First-principles data

| crystal | case | method | remark | log10 of the equilibrium fractional coverage of the molecular (non-dissociated) precursor state at 250 °C, ignoring its reactions |
|---|---|---|---|---|
| bare Ru(0001) | RuO4 adsorbed on a full inhibitor layer of pivalic acid (bound by tBuCOOH → C5H9O2* + ½ H2; 3.8 per nm²), less one molecule per cell,, 1.57 nm² cell, gas at 10 Pa | transition-state theory on optB88-vdW//r²SCAN+rVV10 | not checked against measurements; the inhibitors move aside, over an unknown barrier; with estimated vibrations | 0.0 |
| methylated amorphous SiO2 (a model of SiOCH), with 2.8 Si-CH3 and 1.4 OH per nm² | SiH3Cl adsorbed, 1.45 nm² cell, gas at 10 Pa | transition-state theory on ωB97M-V//r²SCAN+rVV10 | not checked against measurements; one patch of a glass that a learned potential made; the slab may have a lower form | -7.3 |
| bare (110) face of tungsten | isopropanol adsorbed, 1.13 nm² slab cell, gas phase at 10 Pa | transition-state theory on optB88-vdW//r²SCAN+rVV10 | not checked against measurements | -2.3 |
| amorphous Si3N4 with surface densities of 4.3 NH2 and 4.3 NH per nm² | bis(cyclopentadienyl)cobalt adsorbed, 1.16 nm² slab cell, gas phase at 10 Pa | transition-state theory on rev-vdW-DF2//r²SCAN+rVV10 | not checked against measurements; one patch of a glass that a learned potential made; the slab has a lower form | -7.6 |
| bare TiN(100) | tricarbonyl(trimethylenemethane)ruthenium adsorbed on a full inhibitor layer of 1,2,4-triazole (bound by triazole → C2H2N3* + ½ H2; 5.6 per nm²), less one molecule per cell,, 1.78 nm² cell, gas at 10 Pa | transition-state theory on rev-vdW-DF2//r²SCAN+rVV10 | not checked against measurements; with estimated vibrations | -7.6 |
| amorphous Al2O3 with 7.2 OH per nm² | isopropoxodimethylaluminium adsorbed on a full inhibitor layer of acetylacetone (enol) (bound by Hacac + OH* → C5H7O2* + H2O; 3.6 per nm²), 1.11 nm² cell, gas at 10 Pa | transition-state theory on rev-vdW-DF2//r²SCAN+rVV10 | not checked against measurements; one patch of a glass that a learned potential made; the slab has a lower form; with estimated vibrations | -3.7 |
| bare (110) face of molybdenum | tetrakis(dimethylamido)hafnium adsorbed on a full inhibitor layer of pyridine (bound by pyridine → C5H4N* + ½ H2; 4.6 per nm²), less one molecule per cell,, 1.54 nm² slab cell, gas phase at 10 Pa | transition-state theory on rev-vdW-DF2//r²SCAN+rVV10 | not checked against measurements; with estimated vibrations | -10.9 |
| amorphous HfO2 surface with an OH density of 6.7 nm⁻² | tetrakis(tert-butoxo)hafnium adsorbed on a full inhibitor layer of bis(dimethylamino)dimethylsilane (bound by SiMe2(NMe2)2 + H* → SiC4H12N* + C2H7N; 1.7 per nm²), 1.19 nm² slab cell, gas phase at 10 Pa | transition-state theory on rev-vdW-DF2//r²SCAN+rVV10 | not checked against measurements; crowded by its periodic images; one patch of a glass that a learned potential made; with estimated vibrations | -9.0 |
| bare (111) face of copper | bis(ethylcyclopentadienyl)ruthenium adsorbed on a full inhibitor layer of acetylacetone (enol) (bound by Hacac → C5H7O2* + ½ H2; 2.7 per nm²), 1.48 nm² slab cell, gas phase at 10 Pa | transition-state theory on rev-vdW-DF2//r²SCAN+rVV10 | not checked against measurements; with estimated vibrations | -9.3 |
| amorphous Ta2O5 with 4.7 OH per nm² | bis(ethylcyclopentadienyl)ruthenium adsorbed on a full inhibitor layer of trimethoxy(propyl)silane (bound by Si(nPr)(OMe)3 + H* → SiC5H13O2* + CH4O; 1.6 per nm²), 1.27 nm² cell, gas at 10 Pa | transition-state theory on optB88-vdW//r²SCAN+rVV10 | not checked against measurements; one patch of a glass that a learned potential made; the slab has a lower form; with estimated vibrations | -3.4 |